Simulation summary

Crystal	Theory	Remark	ΔE_rxn (species adsorbed separately) [eV]
B2(a) → 2 B(a) over Ru(0001)	r2SCAN+rVV10//rev-vdW-DF2	not checked against measurements	0.02